First-principles data

- YCrTeO6 (space group P-31c), neutral Y vacancy, Y-rich: r2SCAN+U ΔEf 13.60 eV
- weberite-type Ag2MgInF7, neutral In vacancy, in the indium-rich limit: r2SCAN meta-GGA ΔEf 8.39 eV
- Sc2Zr2N3 (space group No. 12), neutral Sc vacancy, in the scandium-rich limit: r2SCAN meta-GGA ΔEf 4.42 eV
- Fe2AlB2 MAB phase, neutral Fe vacancy, in the iron-rich limit: r2SCAN meta-GGA ΔEf 1.59 eV
- YSc3O6 (space group No. 206), neutral Y vacancy, in the yttrium-rich limit: r2SCAN meta-GGA ΔEf 13.96 eV
- In7AlAs8 (space group F-43m), neutral Al vacancy, Al-rich: r2SCAN+rVV10 ΔEf 4.09 eV
- Ba2Mg3F10 (space group No. 12), neutral Ba vacancy, Wyckoff 4i, x = 0.11, y = 0, z = 0.72, barium-rich growth: r2SCAN meta-GGA ΔEf 14.66 eV
- ZrRhSn (space group P-62c), neutral Sn vacancy, Sn-rich: r2SCAN meta-GGA (remark: ends as Rh on Sn's site beside a vacancy of Rh) ΔEf 2.63 eV
- MoAl12 (space group No. 204), neutral Al vacancy, in the aluminum-rich limit: r2SCAN meta-GGA ΔEf 1.79 eV
- Hf3NbO (space group No. 221), neutral Hf vacancy, in the hafnium-rich limit: r2SCAN meta-GGA ΔEf 1.93 eV
- CuVO4 (space group Imma), neutral Cu vacancy, Cu-rich: r2SCAN+rVV10 ΔEf 3.80 eV
- Ca2PO3N (space group Pnma), neutral P vacancy, P-rich: r2SCAN meta-GGA ΔEf 8.33 eV
- SrNbF7 (space group P21/m), neutral F vacancy, site 2e at 0.17 0.25 0.95, F-rich: r2SCAN meta-GGA ΔEf 4.66 eV
- tantalum heminitride (Ta2N) (space group No. 162), neutral Ta vacancy, in the tantalum-rich limit: r2SCAN meta-GGA ΔEf 2.59 eV
- Gd3BiO7 (space group No. 2), neutral Bi vacancy, 1b site (0, 0, 0.5), under Bi-rich conditions: r2SCAN meta-GGA ΔEf 8.15 eV
- β-MnO2 (space group P42/mnm), neutral O vacancy, O-rich: r2SCAN+U ΔEf 2.72 eV
- MgVO3 (space group No. 63), neutral O vacancy, 4c site (0, 0.27, 0.25), under O-rich conditions: r2SCAN+U ΔEf 5.84 eV
- YNi2Si (space group No. 62), neutral Ni vacancy, in the nickel-rich limit: r2SCAN meta-GGA ΔEf 1.29 eV
- LaFe2AsN (space group No. 63), neutral As vacancy, in the arsenic-rich limit: r2SCAN meta-GGA ΔEf 3.11 eV
- SrPt4P6 (space group No. 15), neutral Pt vacancy, Wyckoff position 4a at (0, 0, 0), Pt-rich limit: r2SCAN meta-GGA ΔEf 2.64 eV
- LaCo2AsN (space group No. 63), neutral As vacancy, in the arsenic-rich limit: r2SCAN meta-GGA ΔEf 3.21 eV
- Ta4N5 (space group No. 87), neutral Ta vacancy, in the tantalum-rich limit: r2SCAN meta-GGA ΔEf 2.00 eV
- Sr(SCN)2 (space group C2/c), neutral N vacancy, N-rich: r2SCAN meta-GGA ΔEf 3.56 eV
- MnFe2Ge3 (space group No. 65), neutral Fe vacancy, in the iron-rich limit: r2SCAN meta-GGA ΔEf 1.06 eV
- MgCuP (space group Pnma), neutral P vacancy, P-rich: r2SCAN meta-GGA ΔEf 2.90 eV
- InMo3Se3 (space group P63/m), neutral In vacancy, In-rich: r2SCAN+rVV10 ΔEf 0.06 eV
- CaCu3Co4O12 (space group No. 204), neutral Co vacancy, in the cobalt-rich limit: r2SCAN+U ΔEf 5.13 eV
- BaAg2SnS4 (space group I222), neutral Sn vacancy, Sn-rich: r2SCAN meta-GGA ΔEf 3.22 eV
- CaV4O9 (space group P4/n), neutral O vacancy, site 8g at 0.0 0.32 0.56, O-rich: r2SCAN+U ΔEf 4.89 eV
- MgCdGe2P4 (space group No. 82), neutral P vacancy, in the phosphorus-rich limit: r2SCAN meta-GGA ΔEf 2.25 eV
- InNbTeO5(TeO3) (space group No. 29), neutral In vacancy, in the indium-rich limit: r2SCAN meta-GGA ΔEf 7.75 eV
- IrAl3 (space group P63/mmc), neutral Al vacancy, site 4f at 1/3 2/3 0.58, Al-rich: r2SCAN meta-GGA ΔEf -0.62 eV